Computed values

Task: estimate the PBEsol ΔSCF on r²SCAN+rVV10 geometries result for a C atom (in C3H10HfNO2; bonded to 3 H and C) of the adsorbed product of the step O-Hf(NEtMe)2(OH)* + H2O → O-Hf(NEtMe)(OH)2* + HNEtMe (earlier: Hf(NEtMe)4 binds at O-H and loses NEtMe as HNEtMe, then H2O replaces the grafted group's NEtMe with OH, releasing HNEtMe) on α-cristobalite SiO2(101) surface with 4.9 single silanol groups per nm² (adsorbed at a surface density of 0.61 × 10¹⁴ per cm²) (remark: its lab check passed, but had no case like this; the product may have lower forms).
Answer: C 1s binding energy (referenced to the vacuum level of the adsorbate-free surface, calibrated to one measured line) 290.32 eV

Task: estimate the HSE06 ΔSCF on r²SCAN+rVV10 geometries result for a C atom (bonded to H, 2 C and Ru, and to Hf of the surface) of intact adsorbed RuCp2 on hydroxylated m-HfO2(-111) slab with 2.3 singly coordinated and 2.3 bridge-bonded OH groups per nm² of surface (adsorbed at a surface density of 0.76 × 10¹⁴ per cm²) (remark: its lab check passed, but had no case like this).
Answer: C 1s binding energy (referenced to the vacuum level of the adsorbate-free surface, calibrated to one measured line) 289.79 eV

Q: What does RPBE ΔSCF on r²SCAN+rVV10 geometries give for a C atom (bonded to 2 H, C and Al; one of 2 alike) of intact adsorbed AlEt3 on bare, unpassivated (100) TiN (adsorbed at a surface density of 0.86 × 10¹⁴ per cm²) (remark: its lab check passed, but had no case like this; the hole is probably overscreened in this small cell)?
A: The C 1s binding energy (referenced to the Fermi level, calibrated to one measured line) is 284.52 eV.

Task: estimate the r²SCAN ΔSCF on r²SCAN+rVV10 geometries result for a C atom (in CH3Cl2Si; bonded to 3 H and Si) of reacted SiMeCl3 (split into CH3Cl2Si (on Ir and O) and Cl (on Ir)) on Ir(111) surface with a 1/4 ML (2×2) oxygen overlayer in fcc hollow sites (adsorbed at a surface density of 0.98 × 10¹⁴ per cm²) (remark: its lab check passed, but had no case like this; other products may be lower).
Answer: C 1s binding energy (referenced to the Fermi level, calibrated to one measured line) 283.72 eV

Task: estimate the r²SCAN ΔSCF on r²SCAN+rVV10 geometries result for a C atom (bonded to 2 O, and to 3 Ru of the surface) of intact adsorbed CO2 on uncovered (0001) face of ruthenium (adsorbed at a surface density of 0.99 × 10¹⁴ per cm²).
Answer: C 1s binding energy (referenced to the Fermi level, calibrated to one measured line) 286.15 eV

Q: What does HSE06 ΔSCF on r²SCAN+rVV10 geometries give for a C atom (in C11H13Hf; bonded to 3 H and Hf) of reacted HfCp2Me2 (split into C11H13ClHf (with Cl from the slab, with no bond to the surface) and CH3 (on Si)) on Cl–Si(100)(2×1) with one Si–Cl bond per dimer atom (adsorbed at a surface density of 0.85 × 10¹⁴ per cm²) (remark: its lab check passed, but had no case like this; other products may be lower)?
A: The C 1s binding energy (referenced to the vacuum level of the adsorbate-free surface, calibrated to one measured line) is 288.13 eV.

Q: What does RPBE ΔSCF on r²SCAN+rVV10 geometries give for a C atom (bonded to 2 H and C, and to 2 Mo of the surface) of intact adsorbed C2H4 on uncovered (110) face of molybdenum (adsorbed at a surface density of 0.89 × 10¹⁴ per cm²) (remark: at best metastable, as a reacted form is lower)?
A: The C 1s binding energy (referenced to the Fermi level, calibrated to one measured line) is 284.01 eV.